1. Rh(111) with adsorbed TiBr4 and no other surface species or termination layer, molecularly adsorbed at 1.01 per nm²: rev-vdW-DF2 (remark: partly dissociated, with a bond stretched by over 18%) shortest bond from adsorbate Ti to surface Rh 2.21 Å